Simulation summary

CaZrO3 (11-20) surface [R3c], slab thickness = 5.6 Å | HSE06 | calculated energy band gap: 4.89 eV
BaIn4Sb2 [C2/m] | PET-MAD-S 1.6 (machine-learned potential) | GH: 13.76 GPa | E_Hill: 35.34 GPa | Hill-averaged Poisson ratio: 0.284 | vL (polycrystal): 2.674 km/s | polycrystalline transverse sound velocity: 1.467 km/s | Debye temperature ΘD from the average sound velocity: 154.7 K